| Compound | Space group | Case | Theory | Remark | Result |
|---|---|---|---|---|---|
| MgPb3SnSe5 | R3m | on the lattice of MgPb3SnS5 | N12 | - | density of electronic states g(E) within roughly 0.2 eV on either side of the Fermi level 0.028 states/eV per atom |
| VSiSe | P4/nmm, #129 | lattice parameters set to NbSiSe values | mBEEF | - | density of electronic states g(E) within roughly 0.2 eV on either side of the Fermi level 0.453 states/eV per atom |
| CuS2 | R-3m | - | r²SCAN+D3(BJ) | - | density of electronic states g(E) within roughly 0.2 eV on either side of the Fermi level 0.588 states/eV per atom; mean carrier speed at the Fermi energy 5.451 10⁵ m/s |
| Au2Al2C3 | R3m, #160 | at 3 GPa | DFT-r2SCAN | - | density of electronic states g(E) within roughly 0.2 eV on either side of the Fermi level 0.380 states/eV per atom |
| RuFeP2 | P2_1/m, #11 | +1% equibiaxial strain in (001) | r²SCAN-L | - | density of electronic states g(E) within roughly 0.2 eV on either side of the Fermi level 0.405 states/eV per atom; spin polarization near E_F -25.03 %; largest local magnetic moment (spin contribution) 0.476 Bohr magnetons |
| TaW5Mo | Fmm2, #42 | -4.5% (001) biaxial strain, out-of-plane dimension fixed | DFT-HSE06 | - | density of electronic states g(E) within roughly 0.2 eV on either side of the Fermi level 0.318 states/eV per atom; strain energy per atom 158.5 meV/atom; ⟨σ_∥⟩ (tension positive) -39.65 GPa |
| ZrNb2Si2C5 | P3m1 | - | DFT-r2SCAN | - | density of electronic states g(E) within roughly 0.2 eV on either side of the Fermi level 0.330 states/eV per atom |
| Ta2Cd | I4/mmm | - | WC | - | density of electronic states g(E) within roughly 0.2 eV on either side of the Fermi level 1.118 states/eV per atom; mean carrier speed at the Fermi energy 3.142 10⁵ m/s |
| Li3NiH6 | C2/m | - | DFT-PBEsol | doubtful: it relaxed to a cell whose proportions differ from the given one's by over 8% | density of electronic states g(E) within roughly 0.2 eV on either side of the Fermi level 0.163 states/eV per atom |
| vanadium digermanide | P6_222, #180 | +2.4% equibiaxial strain in (11-20) | DFT-r2SCAN | - | density of electronic states g(E) within roughly 0.2 eV on either side of the Fermi level 0.622 states/eV per atom; strain energy per atom 17.16 meV/atom; ⟨σ_∥⟩ (tension positive) 7.706 GPa |
| MnCoPtAl | F-43m | +1% biaxial strain in the (110) plane, other dimensions held | DFT-PBEsol | - | density of electronic states g(E) within roughly 0.2 eV on either side of the Fermi level 0.232 states/eV per atom; mean carrier speed at the Fermi energy 7.016 10⁵ m/s; spin polarization near E_F 88.51 %; largest local magnetic moment (spin contribution) 3.381 Bohr magnetons; magnetocrystalline anisotropy energy (MAE, easy axis positive) -0.028 meV/atom; MAE per unit volume (positive for easy-axis anisotropy) -0.346 MJ/m³ |
| Ni2Cu4Al | R3m, #160 | -1.6% equibiaxial strain in (0001) | DFT-r2SCAN | - | density of electronic states g(E) within roughly 0.2 eV on either side of the Fermi level 0.580 states/eV per atom; largest local magnetic moment (spin contribution) 0.457 Bohr magnetons |